Simulation summary

DFT-LDA run on r-boron nitride in R3m, #160, ultrathin sheet, 1 layer finished: electron effective mass m* = 0.92 mₑ